First-principles data

TlCuThSe3 [No. 63] / a photodiode's simulation (drift-diffusion, with HSE06's gap and AMSET on r2SCAN's bands) / bandwidth-efficiency product 0.00 GHz
monoclinic Cu2SiS3 / a photodiode's simulation (drift-diffusion, with HSE06's gap and AMSET on r2SCAN's bands) / bandwidth-efficiency product 0.00 GHz
zinc blende BeTe / a photodiode's simulation (drift-diffusion, with HSE06's gap and carriers and r2SCAN+rVV10's spectrum) / bandwidth-efficiency product 0.00 GHz / QE (λ = 940 nm) 0.00 %